Computed values

r²SCAN+rVV10 run on a-SiO₂-Na₂O (molar ratio 81.5:18.5) (remark: a learned potential made the glass) finished: harmonic phonon specific heat at 100 K = 0.326 J/(g K), harmonic phonon specific heat at 150 K = 0.484 J/(g K), harmonic phonon specific heat at 200 K = 0.609 J/(g K), harmonic phonon specific heat at 250 K = 0.710 J/(g K), harmonic phonon specific heat at 300 K = 0.794 J/(g K), harmonic phonon specific heat at 400 K = 0.919 J/(g K)
r²SCAN+rVV10 run on a-Si₀.₆₉P₀.₂₁Sr₀.₁O₂ (remark: a learned potential made the glass; the cells have voids) finished: harmonic phonon specific heat at 500 K = 0.885 J/(g K), harmonic phonon specific heat at 600 K = 0.942 J/(g K)
r²SCAN+rVV10 run on a-Hf₀.₅₉Si₀.₂₉Y₀.₁₂O₁.₉₄ (remark: a learned potential made the glass) finished: harmonic phonon specific heat at 500 K = 0.407 J/(g K), harmonic phonon specific heat at 600 K = 0.424 J/(g K)
r²SCAN+rVV10 run on a-Ti₀.₇₄Nb₀.₂Bi₀.₀₆O₂.₀₇ (remark: a learned potential made the glass) finished: harmonic phonon specific heat at 500 K = 0.676 J/(g K), harmonic phonon specific heat at 600 K = 0.701 J/(g K)
r2SCAN run on Co₀.₇₇Ta₀.₁₄P₀.₀₉ amorphous alloy (remark: a learned potential made the glass; some cells are partly ordered) finished: harmonic phonon specific heat at 500 K = 0.329 J/(g K), harmonic phonon specific heat at 600 K = 0.332 J/(g K)
r²SCAN+rVV10 run on a-Al–Mg–Hf–O (29 at.% Al, 10 at.% Mg, 2.5 at.% Hf and 58.5 at.% O) (remark: a learned potential made the glass) finished: harmonic phonon specific heat at 500 K = 0.877 J/(g K), harmonic phonon specific heat at 600 K = 0.920 J/(g K)
r²SCAN+rVV10 run on a-In₀.₆₆Si₀.₂₂Ge₀.₁₂O₁.₆₇ (remark: a learned potential made the glass) finished: harmonic phonon specific heat at 100 K = 0.183 J/(g K), harmonic phonon specific heat at 150 K = 0.265 J/(g K), harmonic phonon specific heat at 200 K = 0.328 J/(g K), harmonic phonon specific heat at 250 K = 0.377 J/(g K), harmonic phonon specific heat at 300 K = 0.414 J/(g K), harmonic phonon specific heat at 400 K = 0.465 J/(g K)
r²SCAN+rVV10 run on a-Se₀.₃₃As₀.₂₃Ga₀.₂₃Ge₀.₂₁ (remark: a learned potential made the glass) finished: harmonic phonon specific heat at 100 K = 0.222 J/(g K), harmonic phonon specific heat at 150 K = 0.272 J/(g K), harmonic phonon specific heat at 200 K = 0.296 J/(g K), harmonic phonon specific heat at 250 K = 0.309 J/(g K), harmonic phonon specific heat at 300 K = 0.316 J/(g K), harmonic phonon specific heat at 400 K = 0.324 J/(g K)